First-principles data

Compound; Symmetry; Theory; Result
F6LiNaSn; P-31c; r2SCAN meta-GGA; "field gradient Vzz (Na) -0.066 ×10²¹ V/m²; field gradient's asymmetry (Na) 0.00; quadrupole coupling size (Na) 0.166 MHz; highest NQR line (Na) 0.083 MHz; field gradient Vzz (Li) -0.042 ×10²¹ V/m²; field gradient's asymmetry (Li) 0.00"
ordered Mg0.5Cd0.5S; C2/m; r2SCAN meta-GGA; "field gradient Vzz (Mg) 0.56 ×10²¹ V/m²; field gradient's asymmetry (Mg) 0.42; quadrupole coupling size (Mg) 2.71 MHz; highest NQR line (Mg) 0.788 MHz; field gradient Vzz (Cd) 9.18 ×10²¹ V/m²; field gradient's asymmetry (Cd) 0.12"
Rb3Te8Y3Zr; R-3m; r2SCAN+rVV10; "field gradient Vzz (Zr) -0.73 ×10²¹ V/m²; field gradient's asymmetry (Zr) 0.00; quadrupole coupling size (Zr) 3.09 MHz; highest NQR line (Zr) 0.926 MHz"
La2CdPtO6; P21/c; r2SCAN meta-GGA; "field gradient Vzz (La) -12.4 ×10²¹ V/m²; field gradient's asymmetry (La) 0.27; quadrupole coupling size (La) 61.8 MHz; highest NQR line (La) 13.1 MHz; field gradient Vzz (Cd) -2.44 ×10²¹ V/m²; field gradient's asymmetry (Cd) 0.65"